Computed values

BrMoTe₄ (space group P-1) | r2SCAN+rVV10 | elastic stiffness C24: 1.7 GPa | elastic stiffness C25: -0.5 GPa | elastic stiffness C26: 0.8 GPa | elastic stiffness C34: 5.7 GPa | elastic stiffness C35: 2.9 GPa | elastic stiffness C36: -0.6 GPa
BiS₄Sc₆ (space group Cmcm) | r²SCAN | elastic stiffness C11: 146 GPa | elastic stiffness C12: 73.3 GPa | elastic stiffness C13: 62.1 GPa | elastic stiffness C22: 125 GPa | elastic stiffness C23: 68.0 GPa | elastic stiffness C33: 144 GPa
GaSc₆Zn₅ (space group Cmmm) | r²SCAN | elastic stiffness C11: 170 GPa | elastic stiffness C12: 15.7 GPa | elastic stiffness C13: 64.6 GPa | elastic stiffness C22: 169 GPa | elastic stiffness C23: 64.0 GPa | elastic stiffness C33: 122 GPa
BC₂Ti₄ (space group Cmcm) | r²SCAN | elastic stiffness C44: 136 GPa | elastic stiffness C55: 126 GPa | elastic stiffness C66: 177 GPa
ordered Ba₀.₈Sr₀.₂ (space group I4/m) | r²SCAN (remark: elastically unstable) | elastic stiffness C16: -6.3 GPa
Au₄Pd₃Ti₂ (space group C2/m) | r²SCAN | elastic stiffness C44: 79.8 GPa | elastic stiffness C55: 49.9 GPa | elastic stiffness C66: 90.9 GPa | elastic stiffness C15: 17.8 GPa | elastic stiffness C25: -5.5 GPa | elastic stiffness C35: -8.1 GPa
Au₂IrLa₄Rh (space group P2/m) | r²SCAN | elastic stiffness C46: 10.8 GPa
CNSnTi₃ (space group P-3m1) | r²SCAN | elastic stiffness C11: 310 GPa | elastic stiffness C12: 73.1 GPa | elastic stiffness C13: 126 GPa | elastic stiffness C33: 303 GPa | elastic stiffness C44: 113 GPa | elastic stiffness C14: 3.4 GPa
SnH₅C₂PO₃ (space group Cc) | r2SCAN+rVV10 | elastic stiffness C46: 4.5 GPa
Al₃Fe₄Mo (space group P4/mmm) | r²SCAN | elastic stiffness C11: 272 GPa | elastic stiffness C12: 19.0 GPa | elastic stiffness C13: 101 GPa | elastic stiffness C33: 248 GPa | elastic stiffness C44: 112 GPa | elastic stiffness C66: 29.7 GPa
BaO (space group P63/m) | r2SCAN+rVV10 | elastic stiffness C11: 42.5 GPa | elastic stiffness C12: 27.6 GPa | elastic stiffness C13: 40.8 GPa | elastic stiffness C33: 61.2 GPa | elastic stiffness C44: 6.0 GPa
F₄OV₂ (space group C2/c) | r2SCAN+U | elastic stiffness C46: -18.6 GPa